First-principles data

According to rev-vdW-DF2, a 2D slab of 2H-WS2 (space group P63/mmc) (1L) has a harmonic average of the effective mass of holes over crystal directions of 0.424 m_e. According to r2SCAN+D3(BJ), a sheet of BiSbSe2Te (space group R3m) (1 layer) has a harmonic average of the effective mass of holes over crystal directions of 0.489 m_e. According to PBE+D3, Sn4S7Se (space group Cm) has a harmonic average of the effective mass of holes over crystal directions of 0.766 m_e. At the DFT (PBE) level, Hf2SnGeO8 (space group Immm) shows a harmonic average of the effective mass of holes over crystal directions of 1.653 m_e. At the DFT (PBEsol) level, GaBAsN (space group Cm) (remark: doubtful) shows a harmonic average of the effective mass of holes over crystal directions of 0.471 m_e. According to RPBE, InGaAlAs3 (space group Imm2) has a harmonic average of the effective mass of holes over crystal directions of 0.080 m_e. At the DFT (PBE) level, LaLuO3 (space group P3m1) (remark: doubtful) shows a harmonic average of the effective mass of holes over crystal directions of 1.138 m_e. At the GLLB-SC level, a sheet of In2SeS (space group P3m1) (3 layers) shows a harmonic average of the effective mass of holes over crystal directions of 2.143 m_e.